Calculated properties

W$_{2}$Ca$_{3}$N$_{6}$ (I4/mmm, tetragonal); GGA-PBEsol; near-Fermi-level density of states (DOS, window half-width ≈ 0.4 eV) 0.094 states/eV per atom; shear modulus (VRH average) 70.65 GPa; E$_{VRH}$ 183.3 GPa; elastic modulus C$_{11}$ 272.8 GPa; elastic modulus C$_{12}$ 150.5 GPa; elastic modulus C$_{13}$ 82.15 GPa
AuPd$_{2}$Si$_{4}$ (R-3m, rhombohedral), neutral Si-on-Au antisite defect (Si$_{Au}$), 28-atom cell, from the pure elements; GGA-PBEsol; energy of formation 0.63 eV
SiTe$_{2}$ (C2/c, monoclinic); DFT-LDA; calculated HOMO-LUMO gap 0.092 eV
CaNa$_{2}$GeBr$_{6}$ (R3, rhombohedral), Te atom occupying a Br lattice site (Te$_{Br}$) (site 1 of 2), 1 in 18; r2SCAN meta-GGA; total spin moment per cell 1 μB; maximum local spin moment 0.533 μB
rock salt HfC (Fm-3m, cubic), Pd atom occupying a Hf lattice site (Pd$_{Hf}$), 1 in 16; HSE06 hybrid DFT; substitutional energy 5.63 eV
Sc$_{8}$P$_{3}$S$_{4}$ (C2/m, monoclinic), neutral Sc vacancy defect (Vac$_{Sc}$) (next to 3 P and 3 S), 30-atom cell; DFT-LDA; near-Fermi-level density of states (DOS, window half-width ≈ 0.4 eV) 0.403 states/eV per atom
TiPo (P63/mmc), (11-20) surface, 5.6 Å film; HSE06 hybrid DFT; near-Fermi-level density of states (DOS, window half-width ≈ 0.4 eV) 0.471 states/eV per atom
Ga$_{2}$In$_{4}$PdLa (P4/mmm, tetragonal), neutral interstitial O (O$_{i}$), 32-atom cell; r2SCAN meta-GGA; largest atomic shift in the host crystal 0.354 Å
FeSi (Pm-3m), Cu substituting for Si, 1 in 16; DFT-LDA; near-Fermi-level density of states (DOS, window half-width ≈ 0.4 eV) 0.351 states/eV per atom
La8PdSn2 (C2/m), (001) surface, 12.9 Å film; r2SCAN meta-GGA; near-Fermi-level density of states (DOS, window half-width ≈ 0.2 eV) 0.952 states/eV per atom
Al$_{3}$AgNiPt (P3m1, trigonal), (11-20) surface, 8.6 Å film; HSE06 hybrid DFT (remark: doubtful: it includes the strain energy of another functional's geometry); surface formation energy 1.35 J m⁻²
ordered Cd$_{0.2}$Zn$_{0.8}$Se$_{0.8}$Te$_{0.2}$ (R3m, rhombohedral); HSE06 hybrid DFT; unit-cell parameter a 4.137 Å; unit cell dimension c 51.32 Å; crystal density 5.353 g/cm^3; average nearest-neighbour interatomic distance 2.510 Å; min. internuclear distance 2.467 Å